First-principles data

- P63/mcm Ti5Si3(0001) on R-3m GeSb2Te4(0001): r²SCAN+rVV10 minimum atom–atom distance between film and substrate 2.75 Å, interface dipole barrier -1.51 eV